First-principles data

PW6B95-D3(BJ)//ωB97X-D3(BJ) gives the gas-phase reaction Ru(cyclo[CHCHCHCHN])(EtCp) + Si(OH)4 → Ru(cyclo[CHCHCHCHN])(OSi(OH)3) + EtCpH (second reactant: a molecular model of a silanol, in a model with no Si-H; surface modeled: silica; EtCpH: 1-ethylcyclopentadiene) (remark: not checked against measurements; the new group bends back onto the metal, which a surface may not allow) a molar reaction enthalpy ΔrH at T = 298 K of 233.8 kJ mol⁻¹.
optB88-vdW//r²SCAN+rVV10 gives the reaction Mo(CO)6 → Mo(CO)5* + CO at a full inhibitor layer of 1,3-dimethylimidazol-2-ylidene (bound by IMe → IMe*; 0.9 per nm²) on amorphous Al2O3 with 7.2 OH/nm² (1.11 nm² of surface per supercell) (remark: not checked against measurements; one patch of a glass that a learned potential made; the slab has a lower form) a TS energy relative to separated reactants of 0.03 eV, a surface reaction barrier starting from the adsorbed state of 1.03 eV, a reaction energy before product desorption, relative to the separated reactants of -0.57 eV and a reaction energy to the fully separated products, referenced to the separated reactants of -0.31 eV.
DFT-r2SCAN gives an O atom (bonded to 1 In, 1 Ga and 1 Zn; 3.56 Å from the defect) at interstitial H (charge +1; as a hydroxyl; nearest metals Ga at 2.4 Å, Ga at 2.5 Å, In at 2.7 Å, Ga at 2.8 Å and In at 3.5 Å) in amorphous InGaZnO4 of low density (5.53 g/cm³) (remark: such values missed their lab check; a learned potential made the glass) a nuclear quadrupole coupling constant C_Q of ¹⁷O of 5.24 MHz and an asymmetry parameter η of the electric field gradient tensor of 0.49.
one-shot HSE06 on r²SCAN+rVV10 orbitals and geometries gives an unsupported (110) nanosheet comprising 8 cationic layers of m-HfO2 (P21/c) (adsorbate: O as peroxide, atoms added per face per cell: 3, cell area: 38 Å²) (remark: not checked against measurements; the k-mesh can miss a band edge) an electron affinity from the bulk CBM, averaged over both surfaces of 2.97 eV.
r²SCAN with semicore states gives an In atom (bonded to 6 O at 2.05 to 2.35 Å) in a-InGaZnO (In:Ga:Zn = 3:1:2) (melt-quench model no. 6, without defects) (remark: such values missed their lab check, which had only other elements; a learned potential made the glass) a nuclear quadrupole interaction constant C_Q(¹¹⁵In) of -306 MHz.
ωB97X-D3(BJ) gives gaseous SiHF2Cl (name: chlorodifluorosilane) a bond angle ∠(F–Si–H) of 110 degrees.
HISS gives H interstitial in amorphous Ga-Zn-O (Ga:Zn = 1:1) (EF = EC, 32 sampled sites capable of trapping electrons) (remark: a learned potential made the glass) a fraction of sites for which q = -1 is the stable charge state of 72 % and a fraction of sites for which q = +1 is the stable charge state of 28 %.
r²SCAN+rVV10 gives one HF molecule in fluorinated silica glass (SiOF) at 7 at.% F (simulated as Si36F8O68) (remark: not checked against measurements; the glass is a bond-switching model; in some cells the gas only turns or shifts at the saddle) a median of ETS − E_gas for permeation over 5 cells (TS: highest point of the easiest path through the glass, gas: free-gas reference state) of -0.14 eV, an activation energy for permeation with ZPE correction (peak of the most favourable route through the glass, measured from the free gas, median across 5 cells) of -0.07 eV, an overall diffusion barrier along the optimal minimum-energy path (MEP) through the glass, referenced to the lowest-energy site (5-cell median) of 0.34 eV and an E_top − E_site for diffusion, ZPE included (highest point of the easiest path through the glass above the lowest-energy site, 5-cell median) of 0.34 eV.
HSE06-D3(BJ)//r²SCAN+rVV10 gives the reaction HfBr2* + F* + SiBr4(g) → HfBr3* + SiFBr3(g) at a top Hf atom (originally bonded to 6 F) on HfF4(100) (1.52 nm² cell) (remark: not checked against measurements; a state may be metastable) a ΔE_uptake of the ligand of 0.10 eV.
RPBE on rescaled rev-vdW-DF2 geometries predicts that Ti_Si in CoSi2(111) (Si termination, depth 4.5 Å) (remark: the same calculation in rev-vdW-DF2 missed its lab check on pure metals; the thin clean slab is slightly more stable with its upper planes slid) has a substitutional formation energy E_form (Ti supplied by solid titanium, Si removed to solid silicon) of -0.13 eV and a ΔE_seg (this site minus the equivalent site at 6.1 Å depth) of 0.04 eV.
DFT-r2SCAN predicts that hydrogen-occupied oxygen vacancy (one H) in a-In-Ga-Zn-O, metal atomic ratio In:Ga:Zn = 5:1:6 (q = +1, H–Ga = 1.58 Å, nearest O at 2.69 Å from H) (remark: a learned potential made the glass; this method's wavenumbers just missed their lab check) has a highest harmonic wavenumber of H of 1761 cm^-1 and a Bader charge of H of -0.42 e.
DD-RSH-CAM predicts that Ta at the Y position in YAG (yttrium aluminum garnet) (Ia-3d) has a full width at half maximum of the emission band at 300 K for hole capture at charge +1 of 0.72 eV.
DFT-HSE06 gives a N interstitial defect in quartz (silicon dioxide) (P3_221) (total magnetic moment 1 μB for q = -2 and 0 μB for q = -3, metastable configuration at q = -2) (remark: one charge is never the lowest (negative U); an unsure charge correction; one vibration describes it poorly; such values missed their lab check) a Huang–Rhys factor on the q = -2 potential energy surface, starting from the q = -3 structure of 45, an effective phonon frequency ħΩ for charge state -2 in the -2/-3 configuration coordinate diagram of 32 meV, a Huang–Rhys factor on the q = -3 potential energy surface, starting from the q = -2 structure of 91, an effective phonon frequency ħΩ for charge state -3 in the -2/-3 configuration coordinate diagram of 24 meV and a full width at half maximum of the emission band at 0 K for hole capture at charge -3 of 0.51 eV.
DFT-r2SCAN predicts that an additional H atom in a-Ta2N (one supercell, highest-energy transition state of the easiest percolating path, with Ta atoms at 1.80, 1.89 and 1.94 Å) (remark: a learned potential made the glass) has a Bader charge on H of -0.63 e, a H partial volume (approx.) of 1.5 Å³ and a max. host atom displacement (Ta moves most) of 0.15 Å.
r²SCAN+rVV10//rev-vdW-DF2 gives CH3CHO adsorbed on the Ir(111) surface (remark: the same calculation in rev-vdW-DF2 missed its lab check) a chemisorption or physisorption energy (negative if bound) of -1.19 eV and a formation energy referenced to gas-phase CH4, H2O and H2 of 1.68 eV.
ωB97M-V//ωB97X-D3(BJ) predicts that the gas-phase reaction Hf(N(CH3)2)3Cp + cyclo[NHSiH2NHSiH2] → Hf(cyclo[NSiH2NHSiH2])(N(CH3)2)2Cp + HN(CH3)2 (second reactant: a molecular model of a silazane ring of two Si; surface modeled: silicon nitride) has an Eckart-barrier tunneling enhancement factor at the highest saddle point at 100 °C of 1.6, an Eckart-barrier tunneling enhancement factor at the highest saddle point at 200 °C of 1.4, an Eckart-barrier tunneling enhancement factor at the highest saddle point at 300 °C of 1.2 and an Eckart-barrier tunneling enhancement factor at the highest saddle point at 400 °C of 1.2.
r²SCAN+rVV10//rev-vdW-DF2 predicts that the Langmuir–Hinshelwood step Ni(CH2CHCH2)* + H* → Ni* + CH3CHCH2* on Si-terminated NiSi2(111) (remark: the same calculation in rev-vdW-DF2 missed its lab check; the saddle is only one stage's, and another may be higher; DFT didn't follow the whole path) has a barrier height from the separately adsorbed reactants of 2.29 eV.
r²SCAN with HSE06 band edges gives Ti at the Ga position in α-gallium(III) oxide (R-3c) (growth conditions chosen to minimise the dopant's formation energy, chemical potentials of -3.44 eV (Ti) and -0.17 eV (Ga) referenced to the elements) (remark: not checked against measurements) a formation energy at the VBM for charge state +1 of -3.21 eV and an E_form (EF at midgap) of -0.89 eV.
r²SCAN + transition-state theory with r²SCAN vibrations predicts that the Al vacancy on Al/Nb-terminated D022 Al3Nb(112) (surface reconstruction not considered) (remark: this method missed its lab check on pure metals' adatoms; its lowest form is Nb vacancy plus Nb on Al's site; uses lower magnetic states in which it wasn't relaxed) has a log10 of the defect diffusivity perpendicular to [11-1] in cm²/s at 300 °C of -13.2, a log10 of the surface mass-transport diffusivity δD (cm³/s) at 100 °C across [11-1], stoichiometric crystal of -47.0, a log10 of the surface mass-transport diffusivity δD (cm³/s) at 300 °C across [11-1], stoichiometric crystal of -33.7 and a log10 of the surface mass-transport diffusivity δD (cm³/s) at 400 °C across [11-1], stoichiometric crystal of -30.1.
LC-ωPBE-D3(BJ)/SMD//B3LYP-D4 predicts that the HF2⁻-induced splitting of the Si–N bond of the water-solvated silicon nitride cluster Si(NH2)2(OH)-N(SiH3)2 (associative attack at 1 molar etchant, with 3 more water molecules included explicitly) (remark: this method missed its lab check; the change with temperature is unreliable; probably overstates the barrier, as another protonated group would leave first; ωB97M-V's Si-N barriers are far below those from measured etch rates) has a per-bond log10 TST rate (rate in s⁻¹) for 1 M etchant at T = 80 °C of 4.0.
r²SCAN + a Boltzmann size-effect model predicts that Heusler Pd2ScAl (Fm-3m) ((110)-oriented single crystal, current in the (110) plane at 90° to [1-10], completely diffuse boundary scattering at the surfaces) (remark: not checked against measurements; its bulk resistivity comes from a calculation that missed its lab check; the lattice has imaginary phonons at 295 K in one or more functionals) has a resistivity of a 5 nm wide square wire at 295 K of 31.8 μΩ-cm, a resistivity of a 10 nm wide square wire at 295 K of 26.5 μΩ-cm and a resistivity of a 20 nm wide square wire at 295 K of 23.7 μΩ-cm.
r²SCAN+rVV10 gives wurtzite AlN with a proton bonded to N at its 180° (10-10) domain wall (IDB*-type inversion domain wall (zigzag), defect in the +1 charge state, areal defect density 1/185 Å⁻²) (remark: not checked against measurements; uncorrected for its images' field, which can attract the wall) a defect-to-DW binding energy (positive means attraction) of 0.554 eV and an absolute difference in defect energy between the two domains of 0.000 eV.
DFT-HSE06 gives Fe on Si's site in 4H-SiC (P63mc) (4H polytype, charge 0, spin 2, on the hexagonal site of Si, about Cs symmetry, nucleus: Si with 4 C at 1.87 to 1.89 Å, 3.1 Å from the atom with the most spin, mean of 4 alike) (remark: the isotropic part lacks core polarization) a Fermi-contact hyperfine coupling a for silicon-29 of -8.29 MHz and a ²⁹Si dipolar hyperfine coupling T (A∥ = a_iso + 2T) of -0.82 MHz.
LC-ωPBE-D3(BJ)/SMD//B3LYP-D4 gives the aqueous cleavage of the Si-N bond of Si(OH)3-NHSiH3 (a cluster model of silicon nitride) by water (3 further explicit waters, in pure water, associative path) (remark: this method missed its lab check; in ωB97M-V/SMD it lies below a neighboring minimum, so is no barrier from that side) a ΔG of TS2 vs. separated reactants (Si–N cleavage, 25 °C) of 25.8 kJ mol⁻¹.